Computed values

Crystal	Theory	Remark	Result
lone aluminum adatom at a B step on Al(111) whose edge has titanium in every second site	transition-state theory on r²SCAN+rVV10 with PBEsol's prefactor	this method missed its lab check on barriers; the slab's magnetism may be an artefact; the added element's arrangement is assumed; the prefactor is assumed, and may be tenfold off; only a scale, as the barrier is under 3 kT	Γ_ex per path for step descent at 25 °C 2.1e+12 s⁻¹; Γ_ex per path for step descent at 100 °C 2.2e+12 s⁻¹; Γ_ex per path for step descent at 250 °C 2.4e+12 s⁻¹; Γ_ex per path for step descent at 400 °C 2.5e+12 s⁻¹
a single In adatom at a close-packed step of Ta(110)	transition-state theory on PBEsol	the same calculation in r2SCAN+rVV10 missed its lab check on barriers; the prefactor is assumed, and may be tenfold off	Γ_ex per path for step descent at 25 °C 0.12 s⁻¹; Γ_ex per path for step descent at 100 °C 52 s⁻¹; Γ_ex per path for step descent at 250 °C 50000 s⁻¹; Γ_ex per path for step descent at 400 °C 2.3e+06 s⁻¹
single Sn adatom at a close-packed step of fcc Co(100)	transition-state theory on r²SCAN+rVV10 with RPBE's prefactor	this method missed its lab check on barriers; the prefactor is assumed, and may be tenfold off	Γ_ex per path for step descent at 25 °C 0.18 s⁻¹; Γ_ex per path for step descent at 100 °C 74 s⁻¹; Γ_ex per path for step descent at 250 °C 72000 s⁻¹; Γ_ex per path for step descent at 400 °C 3.3e+06 s⁻¹
single Zr adatom at a square-microfacet (A-type) step on the Ag(111) surface	transition-state theory on r²SCAN+rVV10	this method missed its lab check on barriers; the adatom is metastable, as it's lower once it enters or rearranges the surface; functionals disagree on its spin; the prefactor is assumed, and may be tenfold off; only a scale, as the barrier is under 3 kT	Γ_ex per path for step descent at 25 °C 9.2e+10 s⁻¹; Γ_ex per path for step descent at 100 °C 1.6e+11 s⁻¹; Γ_ex per path for step descent at 250 °C 3.1e+11 s⁻¹; Γ_ex per path for step descent at 400 °C 4.4e+11 s⁻¹
single Al adatom at a triangular-microfacet step edge (B step) on the (0001) face of Mg	transition-state theory on RPBE with r²SCAN+rVV10's prefactor	the same calculation in r2SCAN+rVV10 missed its lab check on barriers; the adatom is metastable, as it's lower once it enters or rearranges the surface; the prefactor is assumed, and may be tenfold off; only a scale, as the barrier is under 3 kT	Γ_ex per path for step descent at 25 °C 1.8e+12 s⁻¹; Γ_ex per path for step descent at 100 °C 1.8e+12 s⁻¹; Γ_ex per path for step descent at 250 °C 1.9e+12 s⁻¹; Γ_ex per path for step descent at 400 °C 1.9e+12 s⁻¹
single Nb adatom at a square-microfacet (A-type) step on the Re(0001) surface	transition-state theory on RPBE with r²SCAN+rVV10's prefactor	the same calculation in r2SCAN+rVV10 missed its lab check on barriers; the prefactor is assumed, and may be tenfold off	Γ_ex per path for step descent at 25 °C 64 s⁻¹; Γ_ex per path for step descent at 100 °C 8700 s⁻¹; Γ_ex per path for step descent at 250 °C 2.3e+06 s⁻¹; Γ_ex per path for step descent at 400 °C 5.1e+07 s⁻¹
single Pd atom adsorbed at a close-packed step of Nb(110)	transition-state theory on PBEsol	the same calculation in r2SCAN+rVV10 missed its lab check on barriers; the prefactor is assumed, and may be tenfold off	Γ_ex per path for step descent at 25 °C 0.051 s⁻¹; Γ_ex per path for step descent at 100 °C 26 s⁻¹; Γ_ex per path for step descent at 250 °C 32000 s⁻¹; Γ_ex per path for step descent at 400 °C 1.6e+06 s⁻¹
single Zr adatom at a triangular-microfacet step edge (B step) on the (0001) face of Ti	transition-state theory on r²SCAN+rVV10 with PBEsol's prefactor	this method missed its lab check on barriers; the prefactor is assumed, and may be tenfold off	Γ_ex per path for step descent at 25 °C 850 s⁻¹; Γ_ex per path for step descent at 100 °C 57000 s⁻¹; Γ_ex per path for step descent at 250 °C 7e+06 s⁻¹; Γ_ex per path for step descent at 400 °C 9.9e+07 s⁻¹
a single Sn adatom at a B step (with a triangular microfacet) of Pd(111)	transition-state theory on r²SCAN+rVV10 with PBEsol's prefactor	this method missed its lab check on barriers; the slab's magnetism may be an artefact; the prefactor is assumed, and may be tenfold off	Γ_ex per path for step descent at 25 °C 4.6e+08 s⁻¹; Γ_ex per path for step descent at 100 °C 2.4e+09 s⁻¹; Γ_ex per path for step descent at 250 °C 1.6e+10 s⁻¹; Γ_ex per path for step descent at 400 °C 4.6e+10 s⁻¹
single Ni adatom at a triangular-microfacet step edge (B step) on the (111) face of Cu	transition-state theory on r²SCAN+rVV10	this method missed its lab check on barriers; the prefactor is assumed, and may be tenfold off	Γ_ex per path for step descent at 25 °C 6.3e+09 s⁻¹; Γ_ex per path for step descent at 100 °C 2e+10 s⁻¹; Γ_ex per path for step descent at 250 °C 7.7e+10 s⁻¹
a single Hf adatom at an A step (with a square microfacet) of Ru(0001)	transition-state theory on RPBE with PBEsol's prefactor	the same calculation in r2SCAN+rVV10 missed its lab check on barriers; the prefactor is assumed, and may be tenfold off	Γ_ex per path for step descent at 25 °C 540000 s⁻¹; Γ_ex per path for step descent at 100 °C 1.1e+07 s⁻¹; Γ_ex per path for step descent at 250 °C 3.4e+08 s⁻¹; Γ_ex per path for step descent at 400 °C 2.3e+09 s⁻¹
single Ta adatom at a triangular-microfacet step edge (B step) on the (111) face of Ir	transition-state theory on RPBE with r²SCAN+rVV10's prefactor	the same calculation in r2SCAN+rVV10 missed its lab check on barriers; the prefactor is assumed, and may be tenfold off	Γ_ex per path for step descent at 25 °C 160000 s⁻¹; Γ_ex per path for step descent at 100 °C 4.5e+06 s⁻¹; Γ_ex per path for step descent at 250 °C 2e+08 s⁻¹; Γ_ex per path for step descent at 400 °C 1.6e+09 s⁻¹
a single Ag adatom at an A step (with a square microfacet) of Ni(111)	transition-state theory on RPBE	the same calculation in r2SCAN+rVV10 missed its lab check on barriers; the prefactor is assumed, and may be tenfold off	Γ_ex per path for step descent at 25 °C 0.11 s⁻¹; Γ_ex per path for step descent at 100 °C 44 s⁻¹; Γ_ex per path for step descent at 250 °C 41000 s⁻¹; Γ_ex per path for step descent at 400 °C 1.8e+06 s⁻¹
single Pd adatom at a triangular-microfacet step edge (B step) on the (111) face of Au	transition-state theory on PBEsol with r²SCAN+rVV10's prefactor	the same calculation in r2SCAN+rVV10 missed its lab check on barriers; the prefactor is assumed, and may be tenfold off	Γ_ex per path for step descent at 25 °C 9e+06 s⁻¹; Γ_ex per path for step descent at 100 °C 1.1e+08 s⁻¹; Γ_ex per path for step descent at 250 °C 1.9e+09 s⁻¹; Γ_ex per path for step descent at 400 °C 9.2e+09 s⁻¹
a single Sb adatom at a B step (with a triangular microfacet) of Pt(111)	transition-state theory on r²SCAN+rVV10 with PBEsol's prefactor	this method missed its lab check on barriers; the slab's magnetism may be an artefact; the prefactor is assumed, and may be tenfold off	Γ_ex per path for step descent at 25 °C 110 s⁻¹; Γ_ex per path for step descent at 100 °C 13000 s⁻¹; Γ_ex per path for step descent at 250 °C 3.1e+06 s⁻¹; Γ_ex per path for step descent at 400 °C 6.4e+07 s⁻¹